We ran r²SCAN+U on Ge2MoO6 (P21/c) and found that its volume per atom is 10 A^3/atom.
When CaAs2O6 (C2/c) is calculated with r2SCAN meta-GGA, the crystallographic density Dx is 3.50 g/cc, the energy above the lowest-energy combination of other phases is 77 meV atom⁻¹ and the cohesive energy Ec is 4.62 eV/atom.
When GdTiNbO6 (gadolinium titanium niobate) (P21/c) is calculated with HSE06 hybrid DFT, the calculated band gap Eg is 5.0 eV.
When VGaGe (Fdd2) is calculated with r²SCAN+rVV10, the bulk modulus K is 112 GPa.
We ran r2SCAN meta-GGA on BaV2WO6 (Amm2) and found that its ΔEf is -2.7 eV/atom.
We ran r²SCAN+U on Y7AlW8O32 (Fmm2) and found that its ΔEf is -2.9 eV/atom.
We ran r²SCAN+rVV10 on BaO6 (barium ozonide) (Ccce) and found that its calculated band gap Eg is 1.7 eV.
When Sc2FeCo5Si2 (P4/mbm) is calculated with r2SCAN meta-GGA, the maximum magnetic moment on an individual atom is 3.10 μ_B, the magnetisation μ0M is 0.63 T, the abs((N_↑ − N_↓)/(N_↑ + N_↓)) at EF is 100 % and the lowest energy among non-FM spin configurations, referenced to FM is 59 meV per magnetic atom.